Computed values

At the HSE06 level, monoclinic Sn$_{4}$Hg$_{2}$Se$_{3}$Te$_{3}$ [Pm] shows a calculated band gap of 0.8 eV.

According to OFR2, Sr2BaCd3Pb2Te8 [C2/m] has a calculated band gap of 0.4 eV.

According to r2SCAN, the (100) facet of monoclinic Hf$_{2}$TiN$_{3}$ [P2$_{1}$/m] (t$_{film}$ = 10.8 Å) has a calculated band gap of 0.0 eV.

At the LDA level, Ag4Cd2SiGeS4Se4 [Amm2] (remark: doubtful: the gap is so narrow that the bands may be crossed or inverted) shows a calculated band gap of 0.1 eV.